First-principles data

1. (111)-oriented aluminum with 3.6 × 10¹⁴ bromine atoms/cm² added to its bare surface, recoil ejection of AlBr from the surface, kick along the outward normal to the group AlBr as a whole, which has 6 Al-Al bonds to the surface and whose Al lies 2.35 Å below the highest atom, 0.83 nm² cell at 0 K: r²SCAN molecular dynamics (remark: not checked against measurements) estimated residual outward kinetic energy of AlBr after escape, for a recoil energy of 2.862 eV 0.04 eV, estimated residual outward kinetic energy of AlBr after escape, for a recoil energy of 3.023 eV 0.23 eV, estimated residual outward kinetic energy of AlBr after escape, for a recoil energy of 3.752 eV 0.97 eV